First-principles data

- added Mo atom in a-TeO2, charge +3, Fermi level at mid-gap, mean over cells' lowest sites: r2SCAN (remark: not checked against measurements; a learned potential made the glass) solution energy (against bulk Mo) -1.18 eV, solution energy (against a free Mo atom) -6.79 eV
- added Ag atom in a-Al3O3N, charge +2, Fermi level at mid-gap, mean over cells' lowest sites: DD-PBE0 on r²SCAN geometries (remark: not checked against measurements; a learned potential made the glass; charge or spin leaves the guest in some cells) solution energy (against a free Ag atom) 0.42 eV